{"compound": "hexagonal KGe₃TaO₉", "space_group": "P-6c2", "method": "r2SCAN shifted to the HSE06 gap", "threshold energy for direct absorption of 1 per micrometer [eV]": 5.87, "calculated E_onset − E_g [eV]": 0.31, "threshold energy for direct absorption of 10 per micrometer [eV]": 6.31, "589 nm absorption coefficient due to k-conserving transitions [per μm]": 0.00, "ideal solar cell efficiency for a 0.5 μm thick absorber with direct absorption only [%]": 0.0}
{"compound": "monoclinic LiHfO(PO₄)", "space_group": "C2/c", "method": "r2SCAN shifted to the HSE06 gap", "threshold energy for direct absorption of 1 per micrometer [eV]": 7.06, "calculated E_onset − E_g [eV]": 0.29, "threshold energy for direct absorption of 10 per micrometer [eV]": 7.31, "589 nm absorption coefficient due to k-conserving transitions [per μm]": 0.00, "ideal solar cell efficiency for a 0.5 μm thick absorber with direct absorption only [%]": 0.0}
{"compound": "monoclinic Li₃FeIn₂O₆", "space_group": "C2/m", "method": "r2SCAN+U shifted to the HSE06 gap", "threshold energy for direct absorption of 1 per micrometer [eV]": 3.85, "calculated E_onset − E_g [eV]": 0.17, "threshold energy for direct absorption of 10 per micrometer [eV]": 4.52, "589 nm absorption coefficient due to k-conserving transitions [per μm]": 0.00, "ideal solar cell efficiency for a 0.5 μm thick absorber with direct absorption only [%]": 0.2}
{"compound": "monoclinic HgMn₅Br₁₂", "space_group": "C2/m", "method": "r2SCAN+U+rVV10 shifted to the HSE06 gap", "threshold energy for direct absorption of 1 per micrometer [eV]": 3.52, "calculated E_onset − E_g [eV]": 0.31, "threshold energy for direct absorption of 10 per micrometer [eV]": 4.39, "589 nm absorption coefficient due to k-conserving transitions [per μm]": 0.00, "ideal solar cell efficiency for a 0.5 μm thick absorber with direct absorption only [%]": 1.4}
{"compound": "trigonal Na₂(NH₃)₂B₁₂H₁₂", "space_group": "P-3m1", "method": "r2SCAN+rVV10 shifted to the HSE06 gap", "threshold energy for direct absorption of 1 per micrometer [eV]": 6.98, "calculated E_onset − E_g [eV]": 0.42, "threshold energy for direct absorption of 10 per micrometer [eV]": 7.71, "589 nm absorption coefficient due to k-conserving transitions [per μm]": 0.00, "ideal solar cell efficiency for a 0.5 μm thick absorber with direct absorption only [%]": 0.0}
{"compound": "MnP3O9", "space_group": "P212121", "method": "r2SCAN+U shifted to the HSE06 gap", "threshold energy for direct absorption of 1 per micrometer [eV]": 3.65, "calculated E_onset − E_g [eV]": 0.03, "threshold energy for direct absorption of 10 per micrometer [eV]": 4.41, "589 nm absorption coefficient due to k-conserving transitions [per μm]": 0.00, "ideal solar cell efficiency for a 0.5 μm thick absorber with direct absorption only [%]": 0.5}
{"compound": "monoclinic RbKSiS₃", "space_group": "C2/m", "method": "r2SCAN+rVV10 shifted to the HSE06 gap", "threshold energy for direct absorption of 1 per micrometer [eV]": 4.43, "calculated E_onset − E_g [eV]": 0.59, "threshold energy for direct absorption of 10 per micrometer [eV]": 4.97, "589 nm absorption coefficient due to k-conserving transitions [per μm]": 0.00, "ideal solar cell efficiency for a 0.5 μm thick absorber with direct absorption only [%]": 0.0}
{"compound": "trigonal LiNiAcF₆", "space_group": "P312", "method": "r2SCAN+U shifted to the HSE06 gap", "threshold energy for direct absorption of 1 per micrometer [eV]": 6.67, "calculated E_onset − E_g [eV]": 0.12, "threshold energy for direct absorption of 10 per micrometer [eV]": 8.37, "589 nm absorption coefficient due to k-conserving transitions [per μm]": 0.00, "ideal solar cell efficiency for a 0.5 μm thick absorber with direct absorption only [%]": 0.0}